Simulation summary

Crystal; Space group; expt.; Theory; Remark; Result
Ca3Mg6SbP2As3; P31m; -; r²SCANh; -; computed energy gap 2.06 eV
ordered KTa₀.₅Nb₀.₅O₃; Fm3̄m, cubic; -; DFT-LDA; -; compression modulus 218 GPa
Tl₂MnSnBr₆; R3̄, rhombohedral; -; DFT (PBEsol); -; cell volume per atom 31.8 Å³/atom
orthorhombic TlO₄Cl; Pnma, orthorhombic; formation enthalpy -138 kJ/mol, or -0.238 eV/atom (orthorhombic, 298 K); SevenNet-0 (machine-learned potential); doubtful: it relaxed to a cell whose proportions differ from the given one's by over 8%; formation energy from the elements -0.31 eV/atom